According to r2SCAN, Gd2VO8As [I-4m2, #119] (at 300 K) has a κL along a in a single 100 nm grain of 5.0 W/(m K), a lattice thermal conductivity along the b axis within a single 100 nm grain of 5.0 W/(m K) and a c-axis lattice thermal conductivity of a single 100 nm grain of 6.1 W/(m K).
According to r2SCAN, Ga3PdSr [Cmcm, #63] has a highest lattice vibrational frequency of 218 cm⁻¹, an average phonon frequency of 132 cm⁻¹, a Debye temperature θD from the average phonon frequency of 253 K, a maximum phonon gap width Δω_max of 8 cm⁻¹, an energy of zero-point lattice vibrations of 24.5 meV per atom and a specific heat capacity at constant volume cV (T = 298 K) of 0.298 J/g·K.
According to r²SCAN+rVV10 and r²SCAN, diyttrium trichloride [C2/m, #12] has a band center of the strongest IR absorption of 189 cm⁻¹, an integrated molar absorption coefficient of the strongest IR band of 157 km/mol, a sum of IR intensities of 795 km/mol and a wavenumber of the highest-lying longitudinal polar phonon of 269 cm⁻¹.
At the r²SCAN + SOC level, n-type conduction in Ga2SrSe2S2 [Cccm, #66] shows a max. power factor/τ (Seebeck magnitude ≥ 100 μV/K, T = 300 K) of 2.8 ×10¹⁰ W/(m K² s) and a max. power factor/τ (Seebeck magnitude ≥ 100 μV/K, T = 600 K) of 17 ×10¹⁰ W/(m K² s).